Computed values

the first transition state in the aqueous cleavage of the In-As bond of InCl2(H2O)-AsH2 (a cluster model of InAs) by acid hydrolysis with H3O⁺, 3 further explicit waters, etchant at 1 mol/L, hydrolysis; at this point: H transfer by ωB97M-V/SMD//B3LYP-D4 => In-As WBO (bond to leaving group) 0.79, charge of the central In in Knizia's intrinsic atomic orbital scheme 1.15 e, intrinsic atomic orbital (IAO) charge of the departing arsenic 0.14 e
third transition state in the aqueous cleavage of the In-As bond of In(OH)2(H2O)-AsH2 (a cluster model of InAs) by acetic acid, 3 further explicit waters, etchant at 1 mol/L, a path on which the metal first binds the new group; at this point: In-O breaks by ωB97M-V/SMD//B3LYP-D4 => In-As WBO (bond to leaving group) 0.55, charge of the central In in Knizia's intrinsic atomic orbital scheme 1.46 e, intrinsic atomic orbital (IAO) charge of the departing arsenic 0.31 e
second transition state in the aqueous cleavage of the In-As bond of In(OH)2(H2O)-AsH2 (a cluster model of InAs) by acetic acid, 3 further explicit waters, etchant at 1 mol/L, a path on which the metal first binds the new group; at this point: In-O forms and H transfer by ωB97M-V/SMD//B3LYP-D4 => In-As WBO (bond to leaving group) 0.76, charge of the central In in Knizia's intrinsic atomic orbital scheme 1.37 e, intrinsic atomic orbital (IAO) charge of the departing arsenic 0.10 e, Wiberg bond order (WBO) of the forming indium–oxygen bond 0.15
first transition structure for hydrolytic In–As bond scission aided by NH₃ in In(OH)₂(H₂O)-AsH₂ (a molecular model of InAs) in aqueous medium, 3 further explicit waters, etchant at 1 mol/L, a path on which the metal first binds the new group; at this point: In-N forms by ωB97M-V/SMD//B3LYP-D4 => In-As WBO (bond to leaving group) 0.96, charge of the central In in Knizia's intrinsic atomic orbital scheme 1.28 e, intrinsic atomic orbital (IAO) charge of the departing arsenic -0.15 e, Wiberg bond order (WBO) of the forming indium–nitrogen bond 0.12